First-principles data

Calculations on the reaction AlH(CH₃)₂Cl* + NiCl* → AlH(CH₃)Cl* + Ni(CH₃)Cl* on the Al-terminated Ni₂Al₃(10-11) surface with rev-vdW-DF2 (remark: this method missed its lab check) yield an activation energy relative to the separately adsorbed reactants of 0.79 eV.
With rev-vdW-DF2, we obtain for the surface reaction WO(OH)Cl₂* + H* ⟶ WOCl₂* + H₂O* on the W(110) slab (remark: this method missed its lab check; the path's real top is probably higher; only an estimate, as no saddle converged; further bonds break past the saddle; the top lies below the separated reactants or products) an activation energy relative to the separately adsorbed reactants of 1.18 eV.
Calculations on the reaction cyclo[C(O)CCH2CHCHCHCHCH]* + O* → cyclo[C(O)CCH2CHCHCCHCH]* + OH* on Rh(100) with r2SCAN+rVV10//rev-vdW-DF2 (remark: the same calculation in rev-vdW-DF2 missed its lab check; a lower path, on which other bonds change too, may exist) yield an activation energy relative to the separately adsorbed reactants of 1.45 eV.
With optB88-vdW//rev-vdW-DF2, we obtain for the reaction MoCl4* + SiH3* → MoCl3* + SiH3Cl* on Mo/Si-terminated tetragonal MoSi2(110) (remark: the same calculation in rev-vdW-DF2 missed its lab check) an activation energy relative to the separately adsorbed reactants of 0.78 eV.
With r2SCAN+rVV10//rev-vdW-DF2, we obtain for the reaction RuH2* + H* → RuH* + H2* on Al/Ru-terminated RuAl(110) (remark: the same calculation in rev-vdW-DF2 missed its lab check; the energy of spin polarization is rev-vdW-DF2's; probably too high; only an estimate, as no saddle converged; the slab's lower magnetic state isn't used) an activation energy relative to the separately adsorbed reactants of 1.68 eV.
With rev-vdW-DF2, we obtain for the reaction Ir(CH2CHCHCH2)(Cp)* + O* → Ir(CH2CHCHCH2)* + cyclo[CH(O)CHCHCHCH]* on Ir(111) precovered with 7.4 O per nm² (1.61 nm² cell) (remark: this method missed its lab check on clean surfaces' barriers; the barrier may be too high, as the path starts above the reactants' lowest state; the path may rise further; only an estimate, as no saddle converged) an activation energy relative to the separately adsorbed reactants of 2.40 eV.
Calculations on the reaction NH3* + F* → NH2* + HF* on Pt(111) with optB88-vdW//rev-vdW-DF2 (remark: the same calculation in rev-vdW-DF2 missed its lab check; a lower minimum lies just before the saddle) yield an activation energy relative to the separately adsorbed reactants of 0.53 eV.
With rev-vdW-DF2, we obtain for the reaction Co(tmeda)* + O* → Co(CH3N(CH3)CH2CHN(CH3)CH3)* + OH* on Co(0001) (tmeda: tetramethylethylenediamine) (remark: this method missed its lab check) an activation energy relative to the separately adsorbed reactants of 1.80 eV.
With RPBE//rev-vdW-DF2, we obtain for the surface step AlH₃I* + ZrI₃* → ZrHI₃* + AlH₂I* at the Al-terminated (110) facet of D0_23-type ZrAl₃ an activation energy relative to the separately adsorbed reactants of 0.36 eV.
Calculations on the reaction MoO₂Br₂* + H* → MoO₂Br* + HBr* on Mo(321) precovered with 10.8 H per nm² (1.11 nm² cell) with rev-vdW-DF2 (remark: this method missed its lab check on clean surfaces' barriers; it may split as it lands; a ligand has nearly left the adsorbed molecule; the layer rearranges into a higher form than its reference, and a lower one may exist; close to its periodic image, so may depend on the cell's size; the path's real top is probably higher; only an estimate, as no saddle converged) yield an activation energy relative to the separately adsorbed reactants of 2.03 eV.
With optB88-vdW//rev-vdW-DF2, we obtain for the surface step NH₃* + F* → NH₂* + HF* on the Si/Ti-terminated (131) surface of C54 TiSi₂, indexed with a < b < c (remark: the same calculation in rev-vdW-DF2 missed its lab check) an activation energy relative to the separately adsorbed reactants of 1.90 eV.
Calculations on the reaction Sc(acac)3* + H* → Sc(acac)2* + Hacac* on Al/Sc-terminated Al3Sc(111) precovered with 6.9 H per nm² (2.03 nm² cell, Hacac: acetylacetone (enol), acac: acetylacetonate) with RPBE//rev-vdW-DF2 (remark: the saddle has no imaginary mode on a rigid slab; the layer rearranges into a higher form than its reference, and a lower one may exist; the search may have missed a lower arrangement of the layer; the barrier may be too low, as DFT didn't follow the whole path; DFT didn't follow the whole path) yield an activation energy relative to the separately adsorbed reactants of 2.36 eV.
With RPBE//rev-vdW-DF2, we obtain for the reaction ZrCp2Cl2* + H* → ZrCpCl2* + CpH* on Si-terminated ZrSi2(021) (axes c < a < b) (remark: the barrier may be far too high, as the path may not begin at the reactant's lowest pose; DFT didn't follow the whole path) an activation energy relative to the separately adsorbed reactants of 1.62 eV.
Calculations on the reaction Hf(CH3O)* + H* → Hf* + CH3OH* on Si-terminated HfSi(210) (axes b < c < a) with r2SCAN+rVV10//rev-vdW-DF2 (remark: the same calculation in rev-vdW-DF2 missed its lab check; the saddle is only one stage's, and another may be higher; the barrier may be too low, as DFT didn't follow the whole path; DFT didn't follow the whole path) yield an activation energy relative to the separately adsorbed reactants of 2.52 eV.
With RPBE//rev-vdW-DF2, we obtain for the reaction NH* + O* → OH* + N* on Co/Si-terminated CoSi2(110) an activation energy relative to the separately adsorbed reactants of 1.56 eV.
With r2SCAN+rVV10//rev-vdW-DF2, we obtain for the reaction Si2H6* + Cl* → SiH3SiH2* + HCl* on Ni-terminated δ-Ni2Si(100) (axes b < a < c) precovered with 5.7 Cl per nm² (1.05 nm² cell) (remark: the same calculation in rev-vdW-DF2 missed its lab check on clean surfaces' barriers; the layer rearranges into a higher form than its reference, and a lower one may exist; it may split as it lands) an activation energy relative to the separately adsorbed reactants of 1.75 eV.